Q: What does PET-OMat-S (machine-learned potential) give for perovskite calcium hafnium oxide (+0.5% biaxial strain parallel to (100))?
A: The volume per atom is 13.0 Å³ per atom.

Q: What does PBEsol give for YNbO4 (P-4m2) (at 12 GPa) (remark: doubtful)?
A: The hole effective mass mh* harmonically averaged over directions is 1.376 m₀.

Task: estimate the LDA result for Sc₂Ge₂Se₅ (P3̄m1, no. 164).
Answer: hole effective mass mh* harmonically averaged over directions 0.652 m₀, shear modulus (VRH average) 25.60 GPa, isotropic Young's modulus in the Voigt–Reuss–Hill (VRH) scheme 64.66 GPa, elastic modulus C11 109.7 GPa and elastic modulus C12 28.77 GPa

Task: estimate the PBE result for K₂IrMoO₆ (P4/mmm, no. 123).
Answer: enthalpy of formation -1.51 eV/atom

Task: estimate the PBEsol result for Cd2HgZn3S6 (P3m1).
Answer: enthalpy of formation -0.61 eV/atom

Task: estimate the r²SCAN result for GeSi₂N₄ (Imma, no. 74).
Answer: volume per atom 8.8 Å³ per atom

Q: What does PBE give for ZrSiC₂ (P3m1, no. 156) (remark: doubtful)?
A: The average high-frequency dielectric constant is 13.10 and the directionally averaged long-wavelength refractive index is 3.619.

Task: estimate the PBEsol result for K₂AgI₃ (P3̄m1, no. 164) (remark: without LO-TO splitting).
Answer: ω_max(Γ) 146 cm^-1

Task: estimate the PET-OMat-S (machine-learned potential) result for Rb2K2PCl (R-3m).
Answer: incompressibility 9 GPa

Q: What does PBEsol give for Na₂AuCuO₄ (Amm2, no. 38) (remark: doubtful)?
A: The average nearest-neighbour interatomic distance is 1.983 Å and the unit-cell parameter a is 5.647 Å.

Q: What does PET-OMat-S (machine-learned potential) give for Co2NiSi6 (I4/mmm) (+1.2% biaxial strain in the (001) plane)?
A: The volume per atom is 13.0 Å³ per atom.

Q: What does PET-OMat-S+D3(BJ) (machine-learned potential) give for ZnGeN₂ (zinc germanium dinitride) (P3m1, no. 156) (+1.5% biaxial strain parallel to (0001))?
A: The lowest q = 0 optical phonon frequency ν_opt (minus sign if imaginary) is 121.7 cm^-1.

Task: estimate the LDA result for SnGeSi (Pm) (remark: doubtful: it includes the strain energy of another functional's geometry).
Answer: enthalpy of formation 0.10 eV/atom

Task: estimate the PBE result for PdB₃P₃ (Amm2, no. 38).
Answer: computed band gap 0.00 eV

Task: estimate the r²SCAN result for NaHZr₂O₅ (Cm, no. 8) (remark: doubtful: it includes the strain energy of another functional's geometry).
Answer: enthalpy of formation -2.84 eV/atom

Q: What does optB88-vdW give for CO2 (C2/c)?
A: The CBM effective mass is 2.33 m₀.